DFT results

1. Rb$_{3}$CrH$_{6}$ (space group #225), substitutional Cs impurity at the Rb site (Cs$_\text{Rb}$) (12-fold site), site fraction 1/12: r²SCAN lattice constant a 8.861 Å, mean distance from the doped site to its 12 nearest neighbours 3.213 Å, change in volume per atom 1.027 %
2. SrAl$_{2}$Te$_{4}$ (space group #125), substitutional Mg impurity at the Al site (Mg$_\text{Al}$) (site 2 of 2), site fraction 1/8: r²SCAN lattice constant a 8.338 Å, lattice constant c 6.853 Å, mean distance from the doped site to its 4 nearest neighbours 2.784 Å, change in volume per atom 0.577 %